Computed values

At the HSE06 hybrid DFT level, a Si dangling bond back-bonded to two C and one O near the SiO2/3C-SiC(001) interface (0.7 Å into the 3C-SiC from interface 1) (remark: one site in one model; this method failed its lab check) shows a transition level above valence band of 3C-SiC (+1/0) of 1.45 eV.